MACE-MPA-0 (machine-learned potential) gives LiBaCoH6 (F-43m) (remark: doubtful: the cell is unstable against strain in DFT) an elastic constant C11 of 73.15 GPa, an elastic constant C12 of 25.29 GPa and an elastic constant C44 of -21.97 GPa.

HSE06 predicts that Al₄CdP₄Te (R3m) has a volume of 23 Å³/atom.

optB86b-vdW gives CuCr4AlSe8 (F-43m) (+2% uniaxial strain along [110]) a net moment of 0.9 μB/atom.

PBEsol gives Sc₄GeSe₃ (P2/c) a density of states within about 0.4 eV of the Fermi level of 0.416 states/eV per atom and an energy relative to the I4/mmm order of 4.623 meV/atom.

rVV10 predicts that C₈H₁₂S₄ (P1̄) (at 1.5 GPa) (remark: doubtful) has a mean electron mass of 1.93 m_e.

PBEsol predicts that WSi₃C₄ (R3m) has a volume of 11 Å³/atom.

r2SCAN predicts that Au₂MnCd (Fm3̄m) has a bulk modulus of 113 GPa.

GW (G₀W₀@r2SCAN) predicts that Ga₃InBP₅ (R3m) (-0.75% (112̄0) biaxial strain) has a calculated band gap of 0.9 eV.